DFT results

r²SCAN gives an In atom (bonded to 6 O; 3.85 Å from the defect) at interstitial H (charge -1; as H on metal; nearest metals Zn at 1.6 Å, In at 2.0 Å, In at 2.4 Å, Zn at 2.8 Å and Ga at 3.7 Å) in amorphous InGaZnO_x (In/Ga/Zn molar ratio 2/1/1) (remark: such values missed their lab check, which had only other elements; a learned potential made the glass; usually not the lowest form at this charge; includes a lasting rearrangement of the glass) a ¹¹⁵In quadrupole coupling C_Q (eQV_zz/h) of -159 MHz and a ηQ of 0.28.
r²SCAN predicts that an In atom (bonded to 5 O at 2.05 to 2.28 Å) in amorphous In-Ga-Zn oxide (In:Ga:Zn = 3:1:1) (defect-free, quenched sample 3) (remark: such values missed their lab check, which had only other elements; a learned potential made the glass; the sign means little, as η is near 1) has a ¹¹⁵In quadrupole coupling C_Q (eQV_zz/h) of -232 MHz and a ηQ of 0.95.